Calculations on the initial uptake of MoO2Cl2 after the inhibitor butanethiol (100 Pa; a layer with a one-molecule gap in each cell wherever it stays) on bare TiC(100) versus amorphous HfO2 with 6.7 OH per nm² (P_prec = 10 Pa) with transition-state theory on rev-vdW-DF2//r2SCAN+rVV10 (no better than guessing on published processes) (remark: this method missed its lab check on sticking probabilities; first steps on ideal surfaces, not a film's selectivity; one patch of a glass that a learned potential made; the limits are for a further step that takes 1 s or no time; this approach missed its lab check on selectivity) yield a lower end of the estimated range of log10 of the TiC(100) versus HfO2 uptake-rate ratio at 250 °C of 0.0 and an upper bound on log10(r_TiC(100)/r_HfO2) at 250 °C of 1.2.